LDA gives SiGeO4 [P1] a calculated band gap of 4.35 eV.
rev-vdW-DF2 predicts that monoclinic Sr2CaSSe2 [C2/c] has a hole mass (harmonic mean over directions) of 0.483 m_e.
GW (G0W0@HSE06) gives rhombohedral B4PBiSb2 [R3m] a calculated smallest direct gap of 1.019 eV.
LDA predicts that tetragonal Ca2Ag3La [P4/mmm] has a volume of 23.9 Å³ per atom.
r2SCAN gives CaInGaTe2S2 [P1] a lowest optical phonon at the zone centre (negative if imaginary) of 60.31 cm⁻¹, a mean electronic relative permittivity of 6.098 and a long-wavelength refractive index (mean over directions) of 2.469.
PBEsol predicts that tetragonal Pt2RhAl [P4/mmm] has a formation energy of -0.64 eV per atom.
GFN1-xTB (tight binding) predicts that orthorhombic InGa3As4 [Pmm2] (-1% biaxial strain in the (010) plane) (remark: without LO-TO splitting) has a highest zone-center phonon frequency of 250 cm⁻¹.
PBEsol gives orthorhombic SnSi5C6 [Pmm2] a mean electron effective mass of 0.29 electron masses.